Calculated properties

- Ba2 N1 Ni2 Sb2 (space group C2/m): DFT-r2SCAN net spin magnetic moment including spin–orbit interaction 0.39 μB per formula unit
- Ba4 Br2 Pt1 Se1 (space group P2/m): r²SCAN+rVV10 net spin magnetic moment including spin–orbit interaction 1.44 μB per formula unit
- Cl5 Ir1 Y4 (space group C2/m): r²SCAN+rVV10 net spin magnetic moment including spin–orbit interaction 0.70 μB per formula unit
- K2 La1 O12 Pu3 (space group C2/m): r²SCAN+U net spin magnetic moment including spin–orbit interaction 2.82 μB per formula unit
- Cs2U3Se8 (space group C2/m): r²SCAN+rVV10 net spin magnetic moment including spin–orbit interaction 1.87 μB per formula unit
- Au2 La1 O16 S4 (space group C2/m): DFT-r2SCAN net spin magnetic moment including spin–orbit interaction 0.98 μB per formula unit
- CsHg(SO4)2 (space group P-3): DFT-r2SCAN net spin magnetic moment including spin–orbit interaction 0.98 μB per formula unit
- Al8 F1 O27 Ta6 (space group P1): DFT-r2SCAN net spin magnetic moment including spin–orbit interaction 1.00 μB per formula unit
- Bi1 Ga1 La4 O1 (space group Cmcm): r²SCAN+rVV10 net spin magnetic moment including spin–orbit interaction 1.38 μB per formula unit
- Bi2 Na1 Rb2 Zn1 (space group Ibam): r²SCAN+rVV10 net spin magnetic moment including spin–orbit interaction 0.00 μB per formula unit
- Au1 Cs2 Pd2 (space group R-3m): r²SCAN+rVV10 net spin magnetic moment including spin–orbit interaction 0.26 μB per formula unit
- Al1 V6 W1 (space group Amm2): DFT-r2SCAN net spin magnetic moment including spin–orbit interaction 0.87 μB per formula unit